## zincblende aluminum arsenide(110) (No. 216), 16.2 Å film
PBE+D4 results
remark: doubtful: it includes the strain energy of another functional's geometry
surface energy: 0.95 J/m2

## Ta2HfSi6 (C222), (001) surface, 13.3 Å film
PBEsol results
surface energy: 2.60 J/m2

## WN (tungsten mononitride) (No. 186), (10-10) surface plane, 5.0 Å film
PBE results
remark: doubtful: it includes the strain energy of another functional's geometry
surface energy: 1.02 J/m2

## Pb2SnSeTe2(10-10) (No. 164), 3.9 Å film
PET-OMat-S (machine-learned potential) results
surface energy: 0.40 J/m2

## LuNi4P2(001) (No. 136), 7.1 Å film
MACE-MPA-0 (machine-learned potential) results
surface energy: 1.81 J/m2

## VW2Si6(001) (No. 71), 19.0 Å film
PBE results
remark: doubtful: it includes the strain energy of another functional's geometry
surface energy: 2.78 J/m2

## TiMo (Cmmm), (100) surface, 11.1 Å film
PET-MAD-S 1.6 (machine-learned potential) results
surface energy: 2.70 J/m2

## AlNbO4 (aluminum niobate) (No. 60), (010) surface plane, 16.9 Å film
r²SCAN results
surface energy: 1.26 J/m2

## ordered AlP0.75As0.25(11-20) (No. 160), 9.8 Å film
PBEsol results
surface energy: 0.93 J/m2

## Tl2ClBr (R-3m), (11-20) surface, 4.5 Å film
vdW-DF-C09 results
surface energy: 0.24 J/m2

## palladosilicide (palladium silicide), (10-10) surface plane, 11.3 Å film
PBE results
surface energy: 1.40 J/m2

## LiAuSn2(10-10) (No. 164), 11.2 Å film
PET-OMAD-S (machine-learned potential) results
surface energy: 0.66 J/m2